Compound; Space group; System; Theory; Result
PdSeICl; P-1; -; rev-vdW-DF2; hole mass (harmonic mean over directions) 0.718 m_e
ordered AgSbSe2.5S0.5; Cm, no. 8; -; r2SCAN; "density 5.395 g/cm³; mean distance to the nearest neighbour 2.583 Å; lattice constant a 14.94 Å; lattice constant b 3.929 Å; lattice constant c 9.971 Å; β of the conventional cell 111.2 °"
TiTa2; I4/mmm; Sn substituting for Ta, 1 in 18; r2SCAN; substitution energy -1.20 eV
ordered In0.75Ga0.25Sb0.5As0.5; Amm2, no. 38; -; LDA; energy of mixing from In3GaAs4 and In3GaSb4 in the Amm2 structure 2.099 meV/atom
RbLiSe; P4/nmm, no. 129; neutral lithium-site vacancy, 24-atom supercell, referenced to the pure elements; PBEsol; formation energy 2.94 eV
Mn2Ge; -; thin (10-10)-oriented layer, about 14 Å thick, with nickel in place of the outermost manganese; HSE06; "density of states within about 0.2 eV of the Fermi level 0.313 states/eV per atom; spin polarisation near the Fermi level -9.65 %; largest spin moment on one atom 3.986 μB"
Ag6Al; C2/m; (001) surface, 18.8 Å film; LDA (VWN); density of states within about 0.2 eV of the Fermi level 0.289 states/eV per atom
Mg4AgIn5; P4/mmm, no. 123; neutral indium-site vacancy (site 3 of 3), simulation box of 40 atoms; r²SCAN+D3(BJ)-ATM; density of states within about 0.4 eV of the Fermi level 0.372 states/eV per atom